First-principles data

MACE-MPA-0 (machine-learned potential) gives CaLaRuCu (Amm2) a Hill-averaged shear modulus G$_H$ of 13.68 GPa, an E$_{VRH}$ of 37.60 GPa, a Hill-averaged Poisson ratio of 0.375, a longitudinal acoustic velocity (polycrystalline average) of 3.343 km/s, a polycrystalline transverse sound velocity of 1.496 km/s and a θ$_D$ from the mean sound velocity of 175.8 K.